Simulation summary

| Crystal | Space group | Theory | Calculated band gap [eV] |
|---|---|---|---|
| trigonal Tl2SbAsO6 | P-31c | hybrid DFT (HSE06) | 3.5 |